Crystal & Symmetry & System & Functional & Configuration-coordinate difference ΔQ between the q = +3 and q = +2 equilibrium geometries [amu^½ Å] & max. atomic displacement, +3/+2 [Å] \\
\hline
monoclinic HfO₂ & P2₁/c, No. 14 & hafnium-site technetium, spin-polarized, total moment 0 μB at charge state +3 and 1 μB at charge state +2 & HISS & 2.33 & 0.16 \\